Q: What does hybrid DFT (HSE06) give for Pt_Cu in SrAgCu (I-4m2) (1-in-10 replacement)?
A: The mean density of states in a window of roughly ±0.4 eV centred on EF is 0.337 states/eV per atom.

Task: estimate the DFT (r2SCAN) result for a (100)-oriented surface of Zn4STe3 (I-42m) (11.8 Å slab).
Answer: IP 4.89 eV

Q: What does hybrid DFT (HSE06) give for a (110)-oriented surface of V5Mo4 (I4/mmm) (6.4 Å slab) (remark: doubtful: it includes the strain energy of another functional's geometry)?
A: The γ_surf is 3.09 J/m².

Q: What does hybrid DFT (HSE06) give for Sn substituting for Hf in Ba3ScHf2O9 (P-3m1) (1 in 4)?
A: The substitutional energy is 5.83 eV.

Task: estimate the DFT-PBEsol result for YSc2Al2N5 (C2/m).
Answer: enthalpy of formation -1.62 eV/atom

Task: estimate the N12 result for Fe substituting for B in h-BN (P63/mmc) (1 in 24) (remark: doubtful).
Answer: theoretical largest Eg near the Fermi energy 1.482 eV
As measured, undoped BN (hexagonal, P63/mmc) has a band gap of 6.4 eV (approximate).

Q: What does DFT (r2SCAN) give for O substituting for N (next to 3 Ta and 2 Y) in YTa2N4 (Cmcm) (1 in 24)?
A: The a-axis length is 3.122 Å, the unit-cell edge length b is 10.16 Å, the unit-cell parameter c is 10.32 Å, the average distance from the dopant site to its 5 nearest neighbors is 2.316 Å and the lattice volume change on a per-atom basis is 0.115 %.

Q: What does DFT (r2SCAN) give for Zn4CdS4Se (I-4)?
A: The conduction-band effective mass is 0.17 m₀.

Q: What does DFT-PBEsol give for Sr5InAl8 (R-3m)?
A: The mean density of states in a window of roughly ±0.4 eV centred on EF is 0.472 states/eV per atom.

Q: What does r²SCAN+rVV10 give for Cs2PtBi2 (Cmcm) (remark: doubtful: it includes the strain energy of another functional's geometry)?
A: The enthalpy of formation is -0.47 eV/atom.

Q: What does r²SCAN+rVV10 give for Fe4Pt5 (I4/mmm)?
A: The mean density of states in a window of roughly ±0.4 eV centred on EF is 0.777 states/eV per atom, the spin polarization near EF is -55.17 % and the maximum site-projected spin moment is 3.336 Bohr magnetons.

Q: What does DD-r²SCANH give for Co_Zn in lithium niobate-type zinc metagermanate (1-in-8 replacement)?
A: The theoretical largest Eg near the Fermi energy is 3.874 eV, the theoretical energy separation between the highest filled and lowest empty states is 3.874 eV, the total spin moment ms of the cell is 3 Bohr magnetons and the maximum site-projected spin moment is 2.683 Bohr magnetons.